DFT results

With rev-vdW-DF2, we obtain for the band of the Si-O stretch of OH bonded to Si (mixed with the motion of the slab's own bonds; bend of OH bonded to Si; 5 modes per cell) at the reacting site before the step Ta-O-H* + HfCl4 → Ta-O-HfCl3* + HCl (earlier: TaCl5 binds at O-H and loses Cl as HCl, then H2O replaces the grafted group's Cl with OH, releasing HCl (four times)) on (101) surface of α-cristobalite SiO2 with 4.9 Q³ silanols/nm² (1.6 nm² cell) a mean length of the stretching bonds of 1.639 Å.